1. Sn2BiSbSe5 in Cm, no. 8, (010) face, 8.8 Å film: DFT (r2SCAN) E_surf 0.20 J/m^2
2. MnRuCoSn in F-43m, no. 216: DFT-PBEsol D(E) averaged from about 0.2 eV below to about 0.2 eV above EF 0.754 states/eV per atom, mean carrier speed at the Fermi energy 1.716 10⁵ m/s, spin polarization around the Fermi energy 81.73 %, G_Hill 80.44 GPa, VRH Young's modulus 213.3 GPa, elastic stiffness constant C11 271.0 GPa
3. MgGa2SnN4 in Pm: DD-RSH-CAM calculated max. energy gap near EF 2.571 eV, calculated HOMO-LUMO gap 2.571 eV
4. Y2Pt3CuGe4 in P-4m2, no. 115, neutral Cu antisite on the Y site (Cu_Y), 30-atom cell, from the pure elements: DFT (r2SCAN) ΔEf 4.52 eV
5. Cs3Rb2CuBiSb in R3m, no. 160: DFT (r2SCAN) heat of formation -0.47 eV atom⁻¹
6. CaY2Zn2 in P4/mbm, no. 127, (100) face, 12.3 Å film: DFT (LDA) (remark: doubtful: it includes the strain energy of another functional's geometry) E_surf 0.99 J/m^2
7. ilmenite NiTiO3 in R-3, no. 148: MGGAC (remark: not the ground state) calculated max. energy gap near EF 2.353 eV, calculated HOMO-LUMO gap 2.353 eV
8. MgCd3Zn2Se6 in Cm, As substituting for Se (site 4 of 6), 1 in 18: SevenNet-0 (machine-learned potential) substitution energy E_sub 1.56 eV
9. IrRh in P4/mmm, no. 123, neutral Rh vacancy (V_Rh), 32-atom cell: DFT (r2SCAN) average nearest-neighbor outward relaxation at the defect site -0.030 Å, largest displacement of a host atom 0.034 Å
10. In3Ga4P7 in R3m, no. 160: PET-OMAD-S+D3(BJ) (machine-learned potential) G_Hill 35.79 GPa, VRH Young's modulus 92.86 GPa, elastic stiffness constant C11 129.5 GPa, elastic stiffness constant C12 50.96 GPa, elastic stiffness constant C13 44.17 GPa, elastic stiffness constant C33 149.9 GPa
11. cubic double perovskite Cs2KInCl6, (110) face, 15.4 Å film: optB86b-vdW calculated energy band gap 3.37 eV
12. CsUAuSe3 in Cmcm, no. 63, (110) face, 8.0 Å film: DFT (r2SCAN) (remark: doubtful: it includes the strain energy of another functional's geometry) E_surf 0.43 J/m^2
13. CoPt4Cu5 in P-1, no. 2, (100) face, 8.5 Å film: r²SCAN+rVV10 E_surf 2.34 J/m^2
14. ordered Cd0.25Zn0.75Se in Amm2, no. 38, Br dopant on a Se site (Br_Se) (next to 2 Cd and 2 Zn), 1 in 16: MACE-MPA-0 (machine-learned potential) substitution energy E_sub 0.20 eV
15. AgTl2VCl6, (10-10) film, about 12 Å thick (on the ordered crystal's own axes), with I for the outermost Cl: DFT-PBEsol WF 4.96 eV
16. Ni5AlSeS in Cmcm: hybrid DFT (HSE06) calculated energy band gap 0.00 eV
17. ordered Ta0.5Nb0.5MoC in P3m1, no. 156, neutral C vacancy (V_C) (next to 3 Mo and 3 Ta), 24-atom cell: DFT (r2SCAN) D(E) averaged from about 0.4 eV below to about 0.4 eV above EF 0.518 states/eV per atom
18. PbSnSTe in P21/m: hybrid DFT (HSE06) calculated smallest direct gap 0.873 eV
19. In2Ir2O7 in Fd-3m: PET-OMat-S (machine-learned potential) G_Hill 84.05 GPa, VRH Young's modulus 217.5 GPa, elastic stiffness constant C11 302.5 GPa, elastic stiffness constant C12 112.4 GPa, elastic stiffness constant C44 77.42 GPa, VRH Poisson's ratio 0.294
20. Ta3W4Cr in P4/mmm, no. 123, vanadium dopant on a W site (14-fold site), 1 in 16: SCAN+rVV10 (remark: doubtful: it includes the strain energy of another functional's geometry) substitution energy E_sub -0.01 eV
21. Rb2OsO2F4 in C2/m, no. 12: rSCAN electron effective mass m* 4.88 m_0
22. CaZnF5 in C2/c, no. 15: hybrid DFT (HSE06) D(E) averaged from about 0.4 eV below to about 0.4 eV above EF 0.357 states/eV per atom
23. NaCdAs in F-43m, (110) surface, 18.4 Å film: DFT (r2SCAN) CBM depth below vacuum 3.40 eV
24. LaY2Pd9 in P4/mmm, Sc substituting for Y, 1 in 4: DFT (r2SCAN) unit-cell edge length a 4.119 Å, length of lattice vector c 12.29 Å, mean dopant-site bond length (CN = 12) 2.849 Å, relative variation of the volume per atom -1.366 %
25. In2PAs in Cm, Si substituting for In (site 1 of 8), 1 in 16: DFT-PBEsol (remark: doubtful: it relaxed to a cell whose proportions differ from the given one's by over 8%) substitution energy E_sub 0.90 eV
26. Ni6ZnAl8 in R-3, no. 148: HISS (remark: doubtful) D(E) averaged from about 0.4 eV below to about 0.4 eV above EF 0.250 states/eV per atom
27. Ga2SeS, N substituting for S in a sheet, 1 in 8: sX-LDA (remark: doubtful) ionization energy 6.45 eV
28. CaPtAl4 in P2_1/m, no. 11: hybrid DFT (HSE06) D(E) averaged from about 0.4 eV below to about 0.4 eV above EF 0.266 states/eV per atom
29. BeCN2, (100) film, about 9 Å thick (on the ordered crystal's own axes), with Ge for the outermost C: GW (G0W0 from r²SCAN) calculated smallest direct gap 2.867 eV
30. Fe6NiGaN2 in Fm-3m, neutral Ni-on-Ga antisite, 40-atom cell: DFT (LDA) D(E) averaged from about 0.4 eV below to about 0.4 eV above EF 1.140 states/eV per atom, spin polarization around the Fermi energy -10.28 %, net spin magnetic moment per cell 32.36 Bohr magnetons, largest on-site spin moment 1.265 Bohr magnetons
31. Ba3Zr2TaO9 in P-3m1, no. 164: DFT (r2SCAN) D(E) averaged from about 0.4 eV below to about 0.4 eV above EF 0.188 states/eV per atom
32. ZrTaAu8 in Cmmm, no. 65: hybrid DFT (HSE06) average volume per atom 17.9 Å^3/atom